Within BEEF-vdW, orthorhombic In₃B₂P₃As₂ in Imm2 is found to have an atomic volume of 21.1 Å³/atom.